Relaxed structures from a DFT study of a free-standing (001) film of 6 cation layers cut from polar orthorhombic (Pca21) ZrO2; polar axis c, in-plane lattice relaxed, with areas as cut, bare, faces named by its polarization as cut

They can include metastable forms, forms that only their symmetry keeps from distorting, and reference structures, such as a clean host or a free molecule. Many lattices were held, and may come from another functional. Learned potentials proposed many of the starting structures, and made any amorphous part.

A film (24 O and 12 Zr atoms), relaxed in r2SCAN+rVV10 with the lattice free:
36
Lattice="5.146 0.3396 0 0.3469 5.1457 0 0 0 29.1" pbc="T T F"
O 0.992 2.193 6.999
O 3.738 4.936 6.999
Zr 2.191 0.991 8.031
Zr 4.938 3.734 8.031
O 3.564 2.362 8.832
O 1.164 4.765 8.832
O 0.976 2.177 9.655
O 3.722 4.919 9.655
Zr 4.777 1.173 10.473
Zr 2.377 3.576 10.473
O 3.224 2.022 11.483
O 0.825 4.425 11.483
O 0.438 1.64 12.321
O 3.185 4.382 12.321
Zr 4.021 2.818 13.337
Zr 1.622 5.221 13.337
O 2.673 1.472 14.202
O 0.273 3.875 14.202
O 5.212 1.607 14.898
O 2.812 4.01 14.898
Zr 3.864 0.261 15.763
Zr 1.464 2.664 15.763
O 2.301 1.1 16.779
O 5.047 3.843 16.779
O 4.661 1.057 17.617
O 2.261 3.46 17.617
Zr 3.108 1.906 18.627
Zr 0.708 4.309 18.627
O 1.763 0.563 19.445
O 4.509 3.306 19.445
O 4.32 0.717 20.268
O 1.921 3.12 20.268
Zr 0.546 1.748 21.069
Zr 3.293 4.491 21.069
O 1.746 0.546 22.101
O 4.492 3.289 22.101
